First-principles data

* bare Ru(0001) surface, reaction HfCp(NMe2)3 → C11H22HfN3* + H* (by C-H scission; HfCp(NMe2)3 = (cyclopentadienyl)tris(dimethylamido)hafnium) at a full inhibitor layer of octylphosphonic acid (bound by OctPO3H2 → PC8H18O3* + ½ H2; 5.7 per nm²), less one molecule per cell,, surface cell area 1.57 nm²: rev-vdW-DF2//r2SCAN+rVV10 (remark: not checked against measurements; from a constrained structure, not a true saddle; the inhibitors move aside, over an unknown barrier; the reference layer relaxed to a lower form) ΔE$_{TS}$ (vs. separated reactants) 6.72 eV, E$_{TS}$ − E$_{IS}$, with the adsorbed state as initial state (IS) 7.38 eV, ΔE‡ shift of the TS level by the inhibitor (inhibited − uninhibited, best site on each) 9.05 eV
* hydroxylated monoclinic HfO$_{2}$(-111) surface with 2.3 terminal and 2.3 bridging OH groups per nm², reaction O-H* + HfCl4 → O-HfCl3* + HCl at a full inhibitor layer of (dimethylamino)trimethylsilane (bound by SiMe3(NMe2) + H* → SiC3H9* + C2H7N; 3.1 per nm²), less one molecule per cell,, surface cell area 1.31 nm²: optB88-vdW//r2SCAN+rVV10 (remark: not checked against measurements; from a constrained structure, not a true saddle; the reference layer relaxed to a lower form) ΔE$_{TS}$ (vs. separated reactants) -0.90 eV, E$_{TS}$ − E$_{IS}$, with the adsorbed state as initial state (IS) 1.33 eV, ΔE‡ shift of the TS level by the inhibitor (inhibited − uninhibited, best site on each) 1.27 eV
* Si(100)-(2×1), with one H on each dimer atom, reaction MoO2(acac)2 → MoO2(acac)* + acac* (opening one of the surface's Si-Si bonds; MoO2(acac)2 = bis(acetylacetonato)dioxomolybdenum), 2.36 nm² cell: rev-vdW-DF2//r2SCAN+rVV10 (remark: not checked against measurements) ΔE$_{r}$ for forming the adsorbed products from the non-interacting reactants -0.21 eV
* bare Cu(111), reaction HfCpCl3 → Hf(C5H5)Cl2* + Cl* (HfCpCl3 = trichloro(cyclopentadienyl)hafnium) at a full inhibitor layer of acetic acid (bound by AcOH → C2H3O2* + ½ H2; 6.7 per nm²), less one molecule per cell,, 1.48 nm² cell, gas at 10 Pa: transition-state theory on r2SCAN+rVV10 (remark: not checked against measurements; from a constrained structure, not a true saddle; the inhibitors move aside, over an unknown barrier; the top may be a constrained point on the way into the layer; with estimated vibrations) log10 of the backward rate constant (s⁻¹) at 250 °C 12.8, log10(r$_{fwd}$ / s⁻¹) per site at 250 °C, reverse reaction neglected 4.1